Simulation summary

Task: estimate the VASP (PBEsol with hybrid band edges) result for GaSb with Mg impurities at 10^18.95 cm⁻³, grown at 700 °C under conditions corresponding to 0.5 on a scale from anion-poor (0) to anion-rich (1) (remark: in holes, at the solubility limit).
Answer: log10 of the doping limit in cm⁻³ 19.44